## NbMoAl10 (space group R-3), Ta substituting for Mo, 1 in 4
GGA-PBE results
substitution energy E$_{sub}$: 0.27 eV

## MnFeCo$_2$ (space group P4mm)
MEAM (force field) results
bulk modulus K: 180 GPa

## Cs$_6$InAs$_3$(0 1 0) slab (space group P2$_1$/m), 6.5 Å thick film
GGA-PBE results
specific surface energy: 0.12 J/m²

## Mo$_2$S$_2$SeTe (space group Pm)
GGA-PBE results
remark: doubtful
average electron effective mass: 0.85 m_e

## wurtzite indium arsenide(11$\bar{2}$0) slab (space group P6$_3$mc), 8.7 Å thick film
SevenNet-l3i5 (machine-learned potential) results
specific surface energy: 0.41 J/m²
lab value: InAs (F-43m): surface energy 0.43 J/m² (single crystal, (110) face, indentation)

## AlBN$_2$ (space group Pm), carbon replacing nitrogen (C$_{\mathrm{N}}$) (4-fold site), 1/16 substitution
SevenNet-l3i5 (machine-learned potential) results
remark: doubtful
substitution energy E$_{sub}$: 2.93 eV

## InAlN$_2$(11$\bar{2}$0) slab (space group P3m1), 9.9 Å thick film
GGA-PBEsol results
average nearest-neighbor distance: 1.921 angstrom
vertical distance between the film's topmost and bottommost nuclei: 8.674 angstrom
shortest nearest-neighbor distance: 1.811 angstrom

## Cd8Se5Te3 (space group Cm), S substituting for Se (site 1 of 5), 1 in 10
GGA-PBEsol results
calculated E$_{gap}$ (HOMO-LUMO): 0.133 eV

## NbMoSe$_4$ (space group P$\bar{6}$m2), antimony replacing selenium (Sb$_{\mathrm{Se}}$) (next to 3 Nb), 1/16 substitution
DFT-LDA results
density of states within about 0.4 eV of the Fermi energy: 0.384 states/eV per atom

## Ge$_3$Si$_3$N$_8$ (space group P$\bar{6}$)
GGA-PBEsol results
remark: doubtful
formation energy from the elements: -0.65 eV/atom

## lanthanum hafnate pyrochlore
GGA-PBEsol results
remark: doubtful
directionally averaged hole effective mass (harmonic mean): 0.745 m_e

## Ga5P2As3 (space group Cm), Se substituting for As (site 2 of 3), 1 in 9
PET-OMat-S (machine-learned potential) results
substitution energy E$_{sub}$: -0.09 eV

## Ga$_3$Al$_2$P$_5$(11$\bar{2}$0) slab (space group R3m), 3.9 Å thick film
GGA-PBE results
average nearest-neighbor distance: 2.304 angstrom
vertical distance between the film's topmost and bottommost nuclei: 2.345 angstrom
shortest nearest-neighbor distance: 2.302 angstrom

## alpha-CTa$_2$(11$\bar{2}$0) slab (space group P$\bar{3}$m1), 4.6 Å thick film
PET-OMAD-S (machine-learned potential) results
specific surface energy: 3.49 J/m²

## rock-salt cerium monosulfide(1 1 0) slab, 7.9 Å thick film
GGA-PBEsol results
work function Φ: 2.42 eV
lab value: CeS (phase not stated): work function 3.66 eV (1500 K, thermionic emission)

## ScBiO3 (space group R3c), Ti substituting for Sc, 1 in 6
LDA+U results
total spin magnetic moment of the cell: 1 μ_B
largest single-site spin moment (m$_{max}$): 0.779 μ_B